With B2GP-PLYP-D3(BJ)//ωB97X-D3(BJ), we obtain for the gas-phase ion-pair formation e⁻ + ZnH(NMe2) → ZnH⁺ + NMe2⁻ + e⁻ (remark: not checked against measurements) a thermodynamic threshold energy at 0 K of 10.41 eV.
Calculations on interstitially incorporated Tl in amorphous InGaZnO₄ (charge state +1, ground-state site in each structural model, averaged over models) with DFT (r2SCAN) (remark: this method missed its lab check; a learned potential made the glass; charge or spin leaves the guest in some cells) yield a nearest-neighbor distance of Tl of 2.28 Å.
With rev-vdW-DF2, we obtain for an ordered monolayer of the phosphonic acid C8H19O3P (R-PO(OH)2 → RPO3H* + ½ H2, R = octyl) on clean Ta(110) (remark: this kind of calculation missed its lab check) a SAM packing density with the lowest energy per adsorbate (3.72 vs 4.35 vs 5.21) of 4.35 molecules/nm².
Calculations on the gas-phase electron-impact dissociative ionization e + TeCl(SH) → Te(SH)⁺ + Cl + 2e with CCSD(T)//ωB97X-D3(BJ) (remark: not checked against measurements; a ground state's spin is unsure) yield a thermodynamic threshold energy at 0 K of 11.07 eV.